Q: What does a dielectric-dependent hybrid with spin–orbit coupling give for NaNb0.75Sb0.25O3/K0.5Ag0.5NbO3 on K0.5Ag0.5NbO3(001) (remark: this method failed a lab check: barrier for electrons)?
A: The band offset CBM(K₀.₅Ag₀.₅NbO₃) − CBM(NaNb₀.₇₅Sb₀.₂₅O₃) is -0.278 eV.

Q: What does HSE06 with spin–orbit coupling give for Al0.375Ga0.625N/Al0.125Ga0.875N on GaN(0001)?
A: The band offset CBM(Al₀.₁₂₅Ga₀.₈₇₅N) − CBM(Al₀.₃₇₅Ga₀.₆₂₅N) is -0.306 eV, the calculated band gap of Al₀.₃₇₅Ga₀.₆₂₅N is 3.881 eV and the calculated band gap of Al₀.₁₂₅Ga₀.₈₇₅N is 3.466 eV.

Q: What does HSE06 with spin–orbit coupling give for Hg0.1875Mg0.8125Te/In0.9375Ga0.0625Sb on InSb(110) (remark: a layer has next to no gap; this method failed a lab check: barrier for electrons)?
A: The band offset CBM(In₀.₉₃₇₅Ga₀.₀₆₂₅Sb) − CBM(Hg₀.₁₈₇₅Mg₀.₈₁₂₅Te) is -0.835 eV.

Q: What does HSE06 with spin–orbit coupling give for the Si/Ge heterojunction (substrate: Si₀.₅Ge₀.₅(110))?
A: The band offset CBM(Ge) − CBM(Si) is 0.392 eV, the band offset VBM(Si) − VBM(Ge) is -0.819 eV, the calculated band gap of Si is 0.975 eV and the calculated band gap of Ge is 0.548 eV.
In the lab, the interface of Ge with Si (amorphous) shows a conduction band offset of 0.5 eV (Si's edge is the higher, film, a-Si/a-Ge, from optical gaps and measured zero valence offset). In the lab, the interface of Si with Ge shows a valence band offset of 0.2 eV (Ge's edge is the higher, (111) face, thin Ge overlayer on (111) Si, varies with sample preparation, probably not pseudomorphic, photoemission spectroscopy).

Q: What does HSE06 with spin–orbit coupling give for the Al₀.₅Ga₀.₅As₀.₆₂₅Sb₀.₃₇₅/GaAs₀.₄₃₇₅Sb₀.₅₆₂₅ heterojunction (substrate: InP(001))?
A: The band offset CBM(GaAs₀.₄₃₇₅Sb₀.₅₆₂₅) − CBM(Al₀.₅Ga₀.₅As₀.₆₂₅Sb₀.₃₇₅) is -0.326 eV, the band offset VBM(Al₀.₅Ga₀.₅As₀.₆₂₅Sb₀.₃₇₅) − VBM(GaAs₀.₄₃₇₅Sb₀.₅₆₂₅) is -0.369 eV, the calculated band gap of Al₀.₅Ga₀.₅As₀.₆₂₅Sb₀.₃₇₅ is 1.388 eV and the calculated band gap of GaAs₀.₄₃₇₅Sb₀.₅₆₂₅ is 0.693 eV.

Q: What does a dielectric-dependent hybrid with spin–orbit coupling give for the β-AlIn₀.₂₅Ga₀.₇₅O₃/β-Al₀.₂₅Ga₁.₇₅O₃ heterojunction (substrate: β-Al₀.₂₅Ga₁.₇₅O₃(010))?
A: The band offset CBM(β-Al₀.₂₅Ga₁.₇₅O₃) − CBM(β-AlIn₀.₂₅Ga₀.₇₅O₃) is -0.357 eV, the calculated band gap of β-AlIn₀.₂₅Ga₀.₇₅O₃ is 5.795 eV and the calculated band gap of β-Al₀.₂₅Ga₁.₇₅O₃ is 5.310 eV.

Q: What does HSE06 with spin–orbit coupling give for the In₀.₄₃₇₅Ga₀.₅₆₂₅As/In₀.₃₇₅Al₀.₆₂₅As₀.₉₃₇₅P₀.₀₆₂₅ heterojunction (substrate: InP(001))?
A: The band offset CBM(In₀.₃₇₅Al₀.₆₂₅As₀.₉₃₇₅P₀.₀₆₂₅) − CBM(In₀.₄₃₇₅Ga₀.₅₆₂₅As) is 0.693 eV, the band offset VBM(In₀.₄₃₇₅Ga₀.₅₆₂₅As) − VBM(In₀.₃₇₅Al₀.₆₂₅As₀.₉₃₇₅P₀.₀₆₂₅) is 0.325 eV, the calculated band gap of In₀.₄₃₇₅Ga₀.₅₆₂₅As is 0.627 eV and the calculated band gap of In₀.₃₇₅Al₀.₆₂₅As₀.₉₃₇₅P₀.₀₆₂₅ is 1.646 eV.

Task: estimate the a dielectric-dependent hybrid with spin–orbit coupling result for the AgTaO₃/LaScO₃ heterojunction (substrate: PrScO₃(001)) (remark: this method failed a lab check: barrier for electrons).
Answer: band offset CBM(LaScO₃) − CBM(AgTaO₃) 2.311 eV

Q: What does a dielectric-dependent hybrid with spin–orbit coupling give for the Sr₀.₅Pb₀.₅SnO₃/Ba₀.₅Pb₀.₅Zr₀.₅Ge₀.₅O₃ heterojunction (substrate: NdScO₃(001)) (remark: this method failed a lab check: barrier for electrons)?
A: The band offset CBM(Ba₀.₅Pb₀.₅Zr₀.₅Ge₀.₅O₃) − CBM(Sr₀.₅Pb₀.₅SnO₃) is 0.985 eV.

Task: estimate the HSE06 with spin–orbit coupling result for the In₀.₉₃₇₅Al₀.₀₆₂₅P/In₀.₈₁₂₅Ga₀.₁₈₇₅As₀.₅P₀.₅ heterojunction (substrate: InP(001)).
Answer: band offset CBM(In₀.₈₁₂₅Ga₀.₁₈₇₅As₀.₅P₀.₅) − CBM(In₀.₉₃₇₅Al₀.₀₆₂₅P) -0.267 eV, band offset VBM(In₀.₉₃₇₅Al₀.₀₆₂₅P) − VBM(In₀.₈₁₂₅Ga₀.₁₈₇₅As₀.₅P₀.₅) -0.278 eV, calculated band gap of In₀.₉₃₇₅Al₀.₀₆₂₅P 1.483 eV and calculated band gap of In₀.₈₁₂₅Ga₀.₁₈₇₅As₀.₅P₀.₅ 0.938 eV

Q: What does HSE06 with spin–orbit coupling give for the Al₀.₆₂₅Ga₀.₃₇₅Sb/In₀.₁₂₅Al₀.₈₇₅Sb heterojunction (substrate: AlSb(001))?
A: The band offset CBM(In₀.₁₂₅Al₀.₈₇₅Sb) − CBM(Al₀.₆₂₅Ga₀.₃₇₅Sb) is 0.063 eV, the band offset VBM(Al₀.₆₂₅Ga₀.₃₇₅Sb) − VBM(In₀.₁₂₅Al₀.₈₇₅Sb) is 0.090 eV, the calculated band gap of Al₀.₆₂₅Ga₀.₃₇₅Sb is 1.286 eV and the calculated band gap of In₀.₁₂₅Al₀.₈₇₅Sb is 1.439 eV.

Task: estimate the HSE06 with spin–orbit coupling result for the In₀.₄₃₇₅Ga₀.₅₆₂₅As₀.₇₅P₀.₂₅/In₀.₁₈₇₅Al₀.₇₅Ga₀.₀₆₂₅As heterojunction (substrate: InP(001)).
Answer: band offset CBM(In₀.₁₈₇₅Al₀.₇₅Ga₀.₀₆₂₅As) − CBM(In₀.₄₃₇₅Ga₀.₅₆₂₅As₀.₇₅P₀.₂₅) 0.620 eV, band offset VBM(In₀.₄₃₇₅Ga₀.₅₆₂₅As₀.₇₅P₀.₂₅) − VBM(In₀.₁₈₇₅Al₀.₇₅Ga₀.₀₆₂₅As) 0.287 eV, calculated band gap of In₀.₄₃₇₅Ga₀.₅₆₂₅As₀.₇₅P₀.₂₅ 0.808 eV and calculated band gap of In₀.₁₈₇₅Al₀.₇₅Ga₀.₀₆₂₅As 1.716 eV

Q: What does HSE06 with spin–orbit coupling give for Al0.6875Ga0.3125As0.375Sb0.625/In0.3125Ga0.6875As0.25Sb0.75 on GaSb(001)?
A: The band offset CBM(In₀.₃₁₂₅Ga₀.₆₈₇₅As₀.₂₅Sb₀.₇₅) − CBM(Al₀.₆₈₇₅Ga₀.₃₁₂₅As₀.₃₇₅Sb₀.₆₂₅) is -0.590 eV, the band offset VBM(Al₀.₆₈₇₅Ga₀.₃₁₂₅As₀.₃₇₅Sb₀.₆₂₅) − VBM(In₀.₃₁₂₅Ga₀.₆₈₇₅As₀.₂₅Sb₀.₇₅) is -0.300 eV, the calculated band gap of Al₀.₆₈₇₅Ga₀.₃₁₂₅As₀.₃₇₅Sb₀.₆₂₅ is 1.203 eV and the calculated band gap of In₀.₃₁₂₅Ga₀.₆₈₇₅As₀.₂₅Sb₀.₇₅ is 0.313 eV.

Task: estimate the HSE06 with spin–orbit coupling result for the In₀.₁₈₇₅Ga₀.₈₁₂₅As₀.₁₈₇₅Sb₀.₈₁₂₅/InAs heterojunction (substrate: InAs(001)).
Answer: band offset CBM(InAs) − CBM(In₀.₁₈₇₅Ga₀.₈₁₂₅As₀.₁₈₇₅Sb₀.₈₁₂₅) -0.601 eV, band offset VBM(In₀.₁₈₇₅Ga₀.₈₁₂₅As₀.₁₈₇₅Sb₀.₈₁₂₅) − VBM(InAs) 0.538 eV, calculated band gap of In₀.₁₈₇₅Ga₀.₈₁₂₅As₀.₁₈₇₅Sb₀.₈₁₂₅ 0.363 eV and calculated band gap of InAs 0.300 eV

Q: What does HSE06 with spin–orbit coupling give for the Zn₀.₅₆₂₅Mg₀.₄₃₇₅S₀.₇₅Te₀.₂₅/Zn₀.₀₆₂₅Cd₀.₃₇₅Mg₀.₅₆₂₅S heterojunction (substrate: ZnSe(001))?
A: The band offset CBM(Zn₀.₀₆₂₅Cd₀.₃₇₅Mg₀.₅₆₂₅S) − CBM(Zn₀.₅₆₂₅Mg₀.₄₃₇₅S₀.₇₅Te₀.₂₅) is -0.428 eV, the band offset VBM(Zn₀.₅₆₂₅Mg₀.₄₃₇₅S₀.₇₅Te₀.₂₅) − VBM(Zn₀.₀₆₂₅Cd₀.₃₇₅Mg₀.₅₆₂₅S) is 1.143 eV, the calculated band gap of Zn₀.₅₆₂₅Mg₀.₄₃₇₅S₀.₇₅Te₀.₂₅ is 2.605 eV and the calculated band gap of Zn₀.₀₆₂₅Cd₀.₃₇₅Mg₀.₅₆₂₅S is 3.319 eV.

Task: estimate the a dielectric-dependent hybrid with spin–orbit coupling result for LaScO3/BaSnO3 on LaScO3(001) (remark: this method failed a lab check: barrier for electrons).
Answer: band offset CBM(BaSnO₃) − CBM(LaScO₃) -3.264 eV

Task: estimate the a dielectric-dependent hybrid with spin–orbit coupling result for the β-Al₀.₇₅Ga₁.₂₅O₃/β-Ga₂O₃ heterojunction (substrate: β-Al₀.₂₅Ga₁.₇₅O₃(010)).
Answer: band offset CBM(β-Ga₂O₃) − CBM(β-Al₀.₇₅Ga₁.₂₅O₃) -0.765 eV, calculated band gap of β-Al₀.₇₅Ga₁.₂₅O₃ 5.848 eV and calculated band gap of β-Ga₂O₃ 5.107 eV

Q: What does HSE06 with spin–orbit coupling give for In0.75Ga0.25As0.4375P0.5625/In0.4375Al0.3125Ga0.25As0.25P0.75 on GaAs(001)?
A: The band offset CBM(In₀.₄₃₇₅Al₀.₃₁₂₅Ga₀.₂₅As₀.₂₅P₀.₇₅) − CBM(In₀.₇₅Ga₀.₂₅As₀.₄₃₇₅P₀.₅₆₂₅) is 0.592 eV, the band offset VBM(In₀.₇₅Ga₀.₂₅As₀.₄₃₇₅P₀.₅₆₂₅) − VBM(In₀.₄₃₇₅Al₀.₃₁₂₅Ga₀.₂₅As₀.₂₅P₀.₇₅) is 0.385 eV, the calculated band gap of In₀.₇₅Ga₀.₂₅As₀.₄₃₇₅P₀.₅₆₂₅ is 1.081 eV and the calculated band gap of In₀.₄₃₇₅Al₀.₃₁₂₅Ga₀.₂₅As₀.₂₅P₀.₇₅ is 2.057 eV.

Task: estimate the HSE06 with spin–orbit coupling result for the In₀.₂₅Al₀.₅₆₂₅Ga₀.₁₈₇₅As₀.₀₆₂₅P₀.₉₃₇₅/In₀.₄₃₇₅Al₀.₅₆₂₅P heterojunction (substrate: GaAs(001)).
Answer: band offset CBM(In₀.₄₃₇₅Al₀.₅₆₂₅P) − CBM(In₀.₂₅Al₀.₅₆₂₅Ga₀.₁₈₇₅As₀.₀₆₂₅P₀.₉₃₇₅) 0.069 eV, band offset VBM(In₀.₂₅Al₀.₅₆₂₅Ga₀.₁₈₇₅As₀.₀₆₂₅P₀.₉₃₇₅) − VBM(In₀.₄₃₇₅Al₀.₅₆₂₅P) 0.112 eV, calculated band gap of In₀.₂₅Al₀.₅₆₂₅Ga₀.₁₈₇₅As₀.₀₆₂₅P₀.₉₃₇₅ 1.996 eV and calculated band gap of In₀.₄₃₇₅Al₀.₅₆₂₅P 2.177 eV

Task: estimate the HSE06 with spin–orbit coupling result for the ZnSe/Zn₀.₆₈₇₅Cd₀.₃₁₂₅S₀.₃₇₅Se₀.₆₂₅ heterojunction (substrate: ZnSe(001)).
Answer: band offset CBM(Zn₀.₆₈₇₅Cd₀.₃₁₂₅S₀.₃₇₅Se₀.₆₂₅) − CBM(ZnSe) -0.314 eV, band offset VBM(ZnSe) − VBM(Zn₀.₆₈₇₅Cd₀.₃₁₂₅S₀.₃₇₅Se₀.₆₂₅) 0.145 eV, calculated band gap of ZnSe 2.323 eV and calculated band gap of Zn₀.₆₈₇₅Cd₀.₃₁₂₅S₀.₃₇₅Se₀.₆₂₅ 2.154 eV

Q: What does HSE06 with spin–orbit coupling give for the Al₀.₃₇₅Ga₀.₆₂₅Sb/GaSb heterojunction (substrate: GaSb(001))?
A: The band offset CBM(GaSb) − CBM(Al₀.₃₇₅Ga₀.₆₂₅Sb) is -0.305 eV, the band offset VBM(Al₀.₃₇₅Ga₀.₆₂₅Sb) − VBM(GaSb) is -0.164 eV, the calculated band gap of Al₀.₃₇₅Ga₀.₆₂₅Sb is 1.058 eV and the calculated band gap of GaSb is 0.589 eV.

Q: What does HSE06 with spin–orbit coupling give for In0.25Al0.75As/In0.375Ga0.625As0.75Sb0.25 on InP(001)?
A: The band offset CBM(In₀.₃₇₅Ga₀.₆₂₅As₀.₇₅Sb₀.₂₅) − CBM(In₀.₂₅Al₀.₇₅As) is -0.679 eV, the band offset VBM(In₀.₂₅Al₀.₇₅As) − VBM(In₀.₃₇₅Ga₀.₆₂₅As₀.₇₅Sb₀.₂₅) is -0.623 eV, the calculated band gap of In₀.₂₅Al₀.₇₅As is 1.753 eV and the calculated band gap of In₀.₃₇₅Ga₀.₆₂₅As₀.₇₅Sb₀.₂₅ is 0.451 eV.

Q: What does HSE06 with spin–orbit coupling give for the AlAs₀.₆₈₇₅P₀.₃₁₂₅/AlAs₀.₃₁₂₅P₀.₆₈₇₅ heterojunction (substrate: In₀.₃₇₅Ga₀.₆₂₅P(001))?
A: The band offset CBM(AlAs₀.₃₁₂₅P₀.₆₈₇₅) − CBM(AlAs₀.₆₈₇₅P₀.₃₁₂₅) is -0.181 eV, the band offset VBM(AlAs₀.₆₈₇₅P₀.₃₁₂₅) − VBM(AlAs₀.₃₁₂₅P₀.₆₈₇₅) is 0.138 eV, the calculated band gap of AlAs₀.₆₈₇₅P₀.₃₁₂₅ is 2.005 eV and the calculated band gap of AlAs₀.₃₁₂₅P₀.₆₈₇₅ is 1.961 eV.

Q: What does HSE06 with spin–orbit coupling give for the In₀.₆₈₇₅Ga₀.₃₁₂₅As₀.₇₅Sb₀.₂₅/In₀.₉₃₇₅Al₀.₀₆₂₅As₀.₆₈₇₅Sb₀.₃₁₂₅ heterojunction (substrate: GaSb(001))?
A: The band offset CBM(In₀.₉₃₇₅Al₀.₀₆₂₅As₀.₆₈₇₅Sb₀.₃₁₂₅) − CBM(In₀.₆₈₇₅Ga₀.₃₁₂₅As₀.₇₅Sb₀.₂₅) is 0.071 eV, the band offset VBM(In₀.₆₈₇₅Ga₀.₃₁₂₅As₀.₇₅Sb₀.₂₅) − VBM(In₀.₉₃₇₅Al₀.₀₆₂₅As₀.₆₈₇₅Sb₀.₃₁₂₅) is -0.050 eV, the calculated band gap of In₀.₆₈₇₅Ga₀.₃₁₂₅As₀.₇₅Sb₀.₂₅ is 0.098 eV and the calculated band gap of In₀.₉₃₇₅Al₀.₀₆₂₅As₀.₆₈₇₅Sb₀.₃₁₂₅ is 0.119 eV.